Calculated properties

O6 Te1 Tl1 V1 (space group Ima2, no. 46) by r2SCAN+U -> G 59 GPa, E 146 GPa
Al2 N1 Ni1 Zr3 (space group Fd-3m, no. 227) by r2SCAN -> G 115 GPa, E 278 GPa
Cs2 Pt3 Se4 (space group Fmmm, no. 69) by r2SCAN+rVV10 -> G 11 GPa, E 28 GPa
Ac2 O2 Te1 (space group I4/mmm, no. 139) by r2SCAN+rVV10 -> G 36 GPa, E 91 GPa